Calculated properties

formula & symmetry & system & theory & Ce³⁺ 4f→5d_1 excitation energy [eV] & 5d-to-4f radiative transition energy of trivalent cerium [eV] \\
\hline
Ba$_{3}$Sc$_{4}$O$_{9}$ & R-3m, no. 166 & site: Ba2 & r²SCAN+U ΔSCF, scaled to measurement & 2.80 & 2.30 \\
BaMgPF & P4/nmm, no. 129 & - & r²SCAN+U ΔSCF, scaled to measurement & 2.99 & 2.76 \\
Gd(OH)$_{2}$Cl & P2$_{1}$/m, no. 11 & - & r²SCAN+U ΔSCF, scaled to measurement & 3.97 & 3.36 \\
Ca$_{6}$HfO$_{8}$ & Fm-3m, no. 225 & - & r²SCAN+U ΔSCF, scaled to measurement & 2.59 & 2.33 \\